Computed values

When Ag2Br3K (space group Immm, No. 71) is calculated with HSE06, the calculated band gap is 2.38 eV. When BeFN3Zr2 (space group P21, No. 4) is calculated with r²SCAN, the net magnetic moment is 0.00 μB per atom. We ran LDA on As4Mg7Se6Zr3 (space group R-3m, No. 166) and found that its formation energy is -1.17 eV per atom. When Si3TiV2 (space group P63/mmc, No. 194) is calculated with r²SCAN, the calculated band gap is 0.00 eV. When Be2LaO8Y3 (space group P-1, No. 2) is calculated with r²SCAN, the volume is 11.4 Å³ per atom. We ran r2SCAN+U on Cl6Na2NiV (space group R3, No. 146) and found that its calculated band gap is 1.49 eV. We ran r2SCAN+U+rVV10 on alpha-CoV2O6 (space group C2/m) and found that its formation energy is -2.11 eV per atom. We ran HSE06 on Ag2CdPbS4 (space group Pc, No. 7) and found that its calculated band gap is 0.60 eV.